Simulation summary

At the LAK on r²SCAN geometries level, an O atom (bonded to 1 In and 2 Ga; 2.63 Å from the defect) at interstitial H (charge -1; as H on metal; nearest metals In at 1.8 Å, In at 2.0 Å, Ga at 2.8 Å, Ga at 2.8 Å and In at 3.2 Å) in amorphous indium gallium oxide with an atomic In:Ga ratio of 1:5 (remark: such values missed their lab check; a learned potential made the glass; usually not the lowest form at this charge; includes a lasting rearrangement of the glass) shows a ¹⁷O C_Q of 5.34 MHz.